DFT results

rhombohedral BiFeO3 (space group R3c), at 4.5 GPa
functional: PBE
net magnetization: 0.00 μB/atom
observed: BiFeO3 (perovskite): saturation moment per atom 0.01 μB (in a saturating field, 5 K, weak ferromagnetism of canted antiferromagnet, epitaxial film, SQUID magnetometry)

ordered K$_{0.5}$Na$_{0.5}$H$_2$N (space group Pm, No. 6)
functional: r2SCAN
remark: doubtful
harmonic mean of the directional hole effective masses: 1.320 m_e

Gd$_3$In$_5$Ir$_6$ (space group Immm, No. 71)
functional: PBE+U
formation enthalpy: -0.42 eV atom⁻¹

Sc5InN6 (space group C2/m), +1% biaxial strain in the (100) plane
functional: PET-OMat-S (machine-learned potential)
mean atomic volume: 11.9 Å3/atom

Bi4Mn3FeO12 (space group R3)
functional: r2SCAN
maximum spin magnetic moment on a single atom: 4.020 Bohr magnetons

Al$_3$GdNi (space group I4mm, No. 107)
functional: PW91
density of states within about 0.2 eV of the Fermi energy: 0.505 states/eV per atom
spin polarisation of the electronic states near the Fermi level: -11.65 %
maximum spin magnetic moment on a single atom: 6.993 Bohr magnetons

O$_6$Si$_2$Zr (space group C222, No. 21)
functional: r2SCAN
mean atomic volume: 17.0 Å3/atom

Cs$_2$Te$_3$ (space group Cmc2$_1$, No. 36)
functional: PBEsol
mean atomic volume: 42.3 Å3/atom